* MoSi$_2$ (molybdenum disilicide) (I4/mmm), cleavage along a (001) plane doped with As at Si sites, C11b structure, 2.44 As per nm² or 1 per 4 primitive cells of the plane, neutral cell, cut between atomic planes 1.33 Å apart, with Si outermost on both sides, with As on the relaxed surface after cleaving: r2SCAN meta-GGA net Bader charge of arsenic -0.36 e, shortest As-Mo interatomic distance 2.671 Å, height h_As above the highest host surface atom 0.24 Å